Computed values

| compound | space group | system | method | remark | result |
|---|---|---|---|---|---|
| rock-salt MgO | - | Na_{Mg} defect, minimum-energy configuration at every charge state | HSEsol | the supercell may bias an open shell's anisotropy; not checked against measurements | rate of change of formation energy with (001) in-plane biaxial tensile strain at charge 0 -77 meV/%; strain derivative of the defect formation energy for uniaxial stress along [110] (tensile strain positive), charge state 0, minimum over defect orientations -51 meV/%; strain derivative of the defect formation energy for uniaxial stress along [110] (tensile strain positive), charge state 0, maximum over defect orientations -20 meV/% |
| β-Si3N4 | P63/m | N on Si's site, in its lowest form at each charge | DD-r2SCAN | the supercell may bias an open shell's anisotropy; not checked against measurements | rate of change of formation energy with (001) in-plane biaxial tensile strain at charge 0 274 meV/%; strain derivative of the defect formation energy for uniaxial stress along [100] (tensile strain positive), charge state 0, minimum over defect orientations 51 meV/%; strain derivative of the defect formation energy for uniaxial stress along [100] (tensile strain positive), charge state 0, maximum over defect orientations 134 meV/% |